Simulation summary

When palladium at the [1-10] tilt Σ11 (332) symmetric coincidence-site-lattice grain boundary in FCC Cu (solute on the Cu site 1.1 Å away from the interface plane, boundary area of 1.20 nm² per solute atom) is calculated with r²SCAN (remark: this method missed its lab check), the segregation energy from a substitutional site in bulk Cu (negative if bound) is -0.10 eV.